harmonic transition-state theory on RPBE//rev-vdW-DF2 run on the reaction Al(CH3CH(CH2)CH3)3Cl* → Al(CH3CH(CH2)CH3)3* + Cl* on Al/Cu-terminated η2-CuAl(001) (axes b < c < a) finished: base-10 logarithm of the forward reaction rate constant in s⁻¹ at 200 °C = 6.9, base-10 logarithm of the forward reaction rate constant in s⁻¹ at 300 °C = 8.0, base-10 logarithm of the forward reaction rate constant in s⁻¹ at 400 °C = 8.8
harmonic transition-state theory on r2SCAN+rVV10//rev-vdW-DF2 run on the reaction ZrI4* + SiI3* → ZrI3* + SiI4* on Si-terminated ZrSi2(021) (axes c < a < b) (remark: the same calculation in rev-vdW-DF2 missed its lab check on barriers; a lower path, on which other bonds change too, may exist; the barrier may be far too high, as the top wasn't joined to the reactant; no saddle, as the path falls straight to the products; further bonds break past the saddle) finished: log10 k_fwd (s⁻¹ per site, unit coverages) at 200 °C = 7.7, log10 k_fwd (s⁻¹ per site, unit coverages) at 300 °C = 8.7, log10 k_fwd (s⁻¹ per site, unit coverages) at 400 °C = 9.3, 300 °C reverse rate constant per site at unit coverages, log10(k/s⁻¹) = 13.1
harmonic transition-state theory on r2SCAN+rVV10//rev-vdW-DF2 run on reaction Mo((CH3)3CN)2(N(CH3)2)2* → Mo((CH3)3CN)(N(CH3)2)2* + (CH3)3CN* on Si-terminated tetragonal MoSi2(112) precovered with 4.8 H per nm², in-plane cell area 1.65 nm² (remark: the same calculation in rev-vdW-DF2 missed its lab check on clean surfaces' barriers; may be too fast, as any rise to the separated fragments isn't counted) finished: base-10 logarithm of the forward reaction rate constant in s⁻¹ at 200 °C = -5.7, base-10 logarithm of the forward reaction rate constant in s⁻¹ at 300 °C = -2.5, base-10 logarithm of the forward reaction rate constant in s⁻¹ at 400 °C = -0.3, decadic logarithm of the reactive sticking coefficient at 300 °C in the absence of blocking by the layer = 0.0
harmonic transition-state theory on r2SCAN+rVV10//rev-vdW-DF2 run on dissociation of adsorbed CCHCHCHC into adsorbed CCHCHCC and H on the Al/Ru-terminated RuAl(110) surface (remark: the same calculation in rev-vdW-DF2 missed its lab check on barriers; the slab's lower magnetic state isn't used) finished: base-10 logarithm of the forward reaction rate constant in s⁻¹ at 200 °C = 2.3, base-10 logarithm of the forward reaction rate constant in s⁻¹ at 300 °C = 4.2, base-10 logarithm of the forward reaction rate constant in s⁻¹ at 400 °C = 5.6, 300 °C reverse rate constant per site at unit coverages, log10(k/s⁻¹) = 4.7
harmonic transition-state theory on r2SCAN+rVV10//rev-vdW-DF2 run on reaction Ni(CH3CH(CH2)CH3)Cl* → Ni(CH3C(CH2)CH3)Cl* + H* on Al-terminated Ni2Al3(10-11) (remark: the same calculation in rev-vdW-DF2 missed its lab check on barriers; the barrier may be too low, as DFT didn't follow the whole path) finished: base-10 logarithm of the forward reaction rate constant in s⁻¹ at 200 °C = 10.8, base-10 logarithm of the forward reaction rate constant in s⁻¹ at 300 °C = 11.1, base-10 logarithm of the forward reaction rate constant in s⁻¹ at 400 °C = 11.3, 300 °C reverse rate constant per site at unit coverages, log10(k/s⁻¹) = 9.1
harmonic transition-state theory on r2SCAN+rVV10//rev-vdW-DF2 run on reaction ScHCp2* → ScCp2* + H* on Al/Sc-terminated Al3Sc(111) (remark: the same calculation in rev-vdW-DF2 missed its lab check on barriers; an adsorbate's ring lies on the surface, and has nearly left its metal) finished: base-10 logarithm of the forward reaction rate constant in s⁻¹ at 200 °C = 11.7, base-10 logarithm of the forward reaction rate constant in s⁻¹ at 300 °C = 12.0, base-10 logarithm of the forward reaction rate constant in s⁻¹ at 400 °C = 12.2
harmonic transition-state theory on rev-vdW-DF2 run on the reaction (Cp)* + O* → cyclo[CCHCHCHCH]* + OH* on Rh(100) (remark: this method missed its lab check on barriers) finished: log10 k_fwd (s⁻¹ per site, unit coverages) at 200 °C = -0.3, log10 k_fwd (s⁻¹ per site, unit coverages) at 300 °C = 1.9, log10 k_fwd (s⁻¹ per site, unit coverages) at 400 °C = 3.4, 300 °C reverse rate constant per site at unit coverages, log10(k/s⁻¹) = 9.1
harmonic transition-state theory on rev-vdW-DF2 run on the reaction Si2H6* → 2 SiH3* on Mo(321) precovered with 7.2 Cl per nm², 1.11 nm² cell (remark: this method missed its lab check on clean surfaces' barriers; the layer rearranges into a higher form than its reference, and a lower one may exist; an adsorbed state may be short-lived; it may split as it lands; only an estimate, as no saddle converged) finished: base-10 logarithm of the forward reaction rate constant in s⁻¹ at 200 °C = 9.7, base-10 logarithm of the forward reaction rate constant in s⁻¹ at 300 °C = 10.2, base-10 logarithm of the forward reaction rate constant in s⁻¹ at 400 °C = 10.6
harmonic transition-state theory on r2SCAN+rVV10//rev-vdW-DF2 run on reaction Pt(CH3)2(CO)2* → Pt(CH3)(CO)2* + CH3* on Si-terminated PtSi(011) (axes b < a < c) precovered with 3.8 N(CH3)2 per nm², in-plane cell area 1.58 nm² (remark: the same calculation in rev-vdW-DF2 missed its lab check on clean surfaces' barriers; may be too fast, as any rise to the separated fragments isn't counted) finished: base-10 logarithm of the forward reaction rate constant in s⁻¹ at 200 °C = 8.3, base-10 logarithm of the forward reaction rate constant in s⁻¹ at 300 °C = 9.1, base-10 logarithm of the forward reaction rate constant in s⁻¹ at 400 °C = 9.7, decadic logarithm of the reactive sticking coefficient at 300 °C in the absence of blocking by the layer = -0.5
harmonic transition-state theory on rev-vdW-DF2 run on reaction Ir(C2H4)2(acac)* → Ir(C2H4)2* + acac* on Ir(111) precovered with 7.4 O per nm², 1.61 nm² cell, acac: acetylacetonate (remark: this method missed its lab check on clean surfaces' barriers; may be too fast, as any rise to the separated fragments isn't counted) finished: base-10 logarithm of the forward reaction rate constant in s⁻¹ at 200 °C = 4.9, base-10 logarithm of the forward reaction rate constant in s⁻¹ at 300 °C = 6.8, base-10 logarithm of the forward reaction rate constant in s⁻¹ at 400 °C = 8.2, decadic logarithm of the reactive sticking coefficient at 300 °C in the absence of blocking by the layer = -0.8
harmonic transition-state theory on optB88-vdW//rev-vdW-DF2 run on reaction HI* → H* + I* on Ru(0001) precovered with 1.9 (EtCp) per nm², in-plane cell area 1.59 nm² (remark: the same calculation in rev-vdW-DF2 missed its lab check on clean surfaces' barriers) finished: base-10 logarithm of the forward reaction rate constant in s⁻¹ at 200 °C = 11.2, base-10 logarithm of the forward reaction rate constant in s⁻¹ at 300 °C = 11.5, base-10 logarithm of the forward reaction rate constant in s⁻¹ at 400 °C = 11.7, 300 °C reverse rate constant per site at unit coverages, log10(k/s⁻¹) = -7.9
harmonic transition-state theory on rev-vdW-DF2 run on surface reaction SiBrI2(a) → SiBrI(a) + I(a) on the Si termination of HfSi(210) (unit cell axes b < c < a) (remark: this method missed its lab check on barriers) finished: base-10 logarithm of the forward reaction rate constant in s⁻¹ at 200 °C = 12.0, base-10 logarithm of the forward reaction rate constant in s⁻¹ at 300 °C = 12.1, base-10 logarithm of the forward reaction rate constant in s⁻¹ at 400 °C = 12.1, 300 °C reverse rate constant per site at unit coverages, log10(k/s⁻¹) = 8.7
harmonic transition-state theory on rev-vdW-DF2 run on Co(CO)3(NO)* fragmentation step giving Co(CO)3* + NO* on a CoSi2(110) slab with an Co/Si mixed termination (remark: this method missed its lab check on barriers; a bond is so stretched that an adsorbate may be little more than its pieces; a ligand is bound by another atom than usual; the saddle has no imaginary mode on a rigid slab; it probably has a faster way to split) finished: base-10 logarithm of the forward reaction rate constant in s⁻¹ at 200 °C = 12.5, base-10 logarithm of the forward reaction rate constant in s⁻¹ at 300 °C = 12.5, base-10 logarithm of the forward reaction rate constant in s⁻¹ at 400 °C = 12.5
harmonic transition-state theory on r2SCAN+rVV10//rev-vdW-DF2 run on the reaction Co(cyclo[CCHCHCHCH])* → Co* + cyclo[CCHCHCHCH]* on Co(0001) (remark: the same calculation in rev-vdW-DF2 missed its lab check on barriers; an adsorbate's ring lies on the surface, and has nearly left its metal; the saddle has no imaginary mode on a rigid slab; its magnetic state may differ from rev-vdW-DF2's) finished: base-10 logarithm of the forward reaction rate constant in s⁻¹ at 200 °C = 5.5, base-10 logarithm of the forward reaction rate constant in s⁻¹ at 300 °C = 6.8, base-10 logarithm of the forward reaction rate constant in s⁻¹ at 400 °C = 7.7
harmonic transition-state theory on rev-vdW-DF2 run on the reaction SiHOC(CF3)(CHC(CF3)(O))* → SiOC(CF3)(CHC(CF3)(O))* + H* on Cu(111) (remark: this method missed its lab check on barriers; a lower path, on which other bonds change too, may exist) finished: base-10 logarithm of the forward reaction rate constant in s⁻¹ at 200 °C = 6.9, base-10 logarithm of the forward reaction rate constant in s⁻¹ at 300 °C = 8.1, base-10 logarithm of the forward reaction rate constant in s⁻¹ at 400 °C = 8.9, 300 °C reverse rate constant per site at unit coverages, log10(k/s⁻¹) = 9.9
harmonic transition-state theory on optB88-vdW//rev-vdW-DF2 run on reaction Ni(acac)2* + H* → Ni(acac)* + Hacac* on Al/Ni-terminated NiAl(110) precovered with 11.0 H per nm², 1.64 nm² cell, Hacac: acetylacetone (enol), acac: acetylacetonate (remark: the same calculation in rev-vdW-DF2 missed its lab check on clean surfaces' barriers; a lower path, on which other bonds change too, may exist; only an estimate, as no saddle converged; may be too fast, as any rise to the separated fragments isn't counted) finished: log10 k_fwd (s⁻¹ per site, unit coverages) at 200 °C = 3.6, log10 k_fwd (s⁻¹ per site, unit coverages) at 300 °C = 5.5, log10 k_fwd (s⁻¹ per site, unit coverages) at 400 °C = 6.8